bare Cu(111), Cl atom (bonded to Mo, and to Cu of the surface; one of 2 alike) of intact adsorbed MoOCl4, coverage 1.14 per nm² by r2SCAN ΔSCF on r2SCAN+rVV10 geometries (remark: its lab check passed, but had no case like this; at best metastable, as a reacted form is lower) -> core-level Cl 2p3/2 binding energy (from the Fermi level, calibrated to one measured line) 198.50 eV
monoclinic hafnium oxide in P2_1/c, Si–N complex (Si(Hf)–N(i)), charge +1, C1 symmetry, local vibrational mode: the highest of 4 by PBEsol at r2SCAN's lattice (remark: its lab check passed, but had no case like this) -> harmonic wavenumber 999 cm-1
amorphous In-Ga-Zn-O (In:Ga:Zn = 3:1:1), In atom (bonded to 6 O; 3.39 Å from the defect) at an O vacancy (charge +2; the missing O was bonded to 4 In; nearest metals In at 2.4 Å, Ga at 2.4 Å, In at 2.6 Å, In at 2.7 Å and In at 2.7 Å) by HSE06 on r2SCAN geometries (remark: such values missed their lab check, which had only other elements; a learned potential made the glass; the structure isn't a minimum in HSE06) -> quadrupole coupling C_Q of ¹¹⁵In 185 MHz
three-Ga-backed N dangling-bond trap near Si3N4 on polar-face GaN, 0.9 Å into the GaN from interface 2, the N face, (000-1), of GaN against Si3N4, total charge 0, reaction: N• + H2 → N-H + H by HISS + transition-state theory with a kT/h prefactor (remark: one path at one site in one model; the released atom ends up bonded, not free; not checked against measurements) -> log10 of the zero-point-corrected reverse rate per second (at 125 °C) -0.5, log10 of the zero-point-corrected reverse rate per second (at 400 °C) 5.2
amorphous In-Ga-Zn oxide (In:Ga:Zn = 2:1:1), In atom (bonded to 5 O at 2.00 to 2.56 Å), defect-free, quenched sample 1 by HSE06 on r2SCAN geometries (remark: such values missed their lab check, which had only other elements; a learned potential made the glass) -> quadrupole coupling C_Q of ¹¹⁵In -163 MHz
low-density amorphous InGaZnO4 (5.24 g/cm³), Zn atom (bonded to 4 O at 1.94 to 2.06 Å) (the lower in coupling of 2 such), non-defective cell, melt-quench realization 4 by r2SCAN with semicore states (remark: such values missed their lab check; a learned potential made the glass) -> quadrupole coupling C_Q of ⁶⁷Zn 11.9 MHz
OH-terminated amorphous SiO2 (4.1 OH nm⁻²), reaction O-H* + HfCpCl3 → O-HfCl3* + CpH (HfCpCl3 = trichloro(cyclopentadienyl)hafnium) at a full inhibitor layer of acetic acid (bound by AcOH + OH* → C2H3O2* + H2O; 3.4 per nm²), less one molecule per cell,, 1.45 nm² periodic slab model by r2SCAN+rVV10 (remark: one patch of a glass that a learned potential made; the slab has a lower form) -> reacting H-C distance at the transition state 1.39 Å, reacting Hf-O distance at the transition state 2.14 Å, reacting O-H distance at the transition state 1.26 Å, reacting Hf-C distance at the transition state (shortest of 5) 2.55 Å, reacting Hf-C distance at the transition state (longest of 5) 3.58 Å
Al2SiO5 in non-crystalline form, reaction Si-O + NH3 → Si-NH2 + H-O of one molecule with one Si-O bond, 3-bond average, typical sites by rev-vdW-DF2 on r2SCAN+rVV10 geometries (remark: barely checked against measurements; a learned potential made the glass; probably about 0.2 eV too low, to judge by coupled cluster on molecules; the search is unsure in glasses with a metal; at some sites the attacked bond doesn't fully break; includes the molecule's move from another atom, where it may react more easily; at some sites a higher saddle may lie on the way) -> activation barrier (from the molecule's lowest state beside the bond) 2.45 eV
H2 adsorbed on the Si-terminated C54-TiSi2(111) surface precovered with 8.8 Si atoms/nm², periodic surface cell of 1.36 square nanometres by optB88-vdW//rev-vdW-DF2 (remark: the same calculation in rev-vdW-DF2 missed its lab check on clean surfaces) -> adsorption energy (negative if bound) -0.07 eV, change in adsorption energy from the clean surface (positive if weaker) -0.01 eV
wurtzite-type AlN with chromium substituted on 8.33% of the cation sites, zero stress, single Al44Cr4N48 SQS, lowest-energy unconstrained switching path found, 48 f.u. reversed by r2SCAN+rVV10 -> volume per cation site (at the transition state) 21.38 Å³, c/a ratio (at the transition state) 1.613, calculated band gap (at the transition state) 0.39 eV
Cu2Al3 in P-3m1, Al interstitial (Al(i)) by RPBE (remark: not checked against measurements) -> effective formation energy (stoichiometric crystal at 300 °C) 1.16 eV
elementary step CH2NH2* + * → CHNH2* + H* on tetragonal MoSi2(112) with Si termination by rev-vdW-DF2 -> C-H distance in the transition state (breaking bond) 1.61 Å, magnitude of the transition state's imaginary frequency (rigid slab) 839 cm-1, net Bader charge on the adsorbate in the transition state -1.17 e, zero-point correction to the forward barrier -0.16 eV